DFT results

We ran DFT-LDA on antifluorite potassium monoxide (Fm-3m, cubic) and found that its static dielectric constant is 7.8. Experiment gives it a static permittivity of 16 (at 450 MHz).